| crystal | system | theory | remark | result |
|---|---|---|---|---|
| B2 ruthenium monoaluminide | Ir_Al | r2SCAN | not checked against measurements | diagonal component of the isotropic elastic dipole tensor, P_11 = P_22 = P_33 (positive for lattice expansion) 4.0 eV |
| Pt(CH2CHCH2)/Pt(111) adsorption system | - | rev-vdW-DF2 | this method missed its lab check | formation energy with Pt(s), CH4(g) and H2(g) as reference states 2.45 eV |
| Ti interstitial in a-W36Si14N50 | geometry-optimized from the largest cavities, site average | r2SCAN | not checked against measurements; a learned potential made the glass; the glass settled further at some sites | solution energy relative to bulk Ti -2.36 eV |
| bare monoclinic ZrO2(-111) | C atom (bonded to 2 O and C, and to O of the surface) of intact adsorbed acetic acid, coverage 0.75 per nm² | PBEsol ΔSCF on r2SCAN+rVV10 geometries | its lab check passed, but had no case like this; at best metastable, as a reacted form is lower | E_B(C 1s) (adsorbate-free surface E_vac = 0, calibrated to one experimental line) 294.39 eV |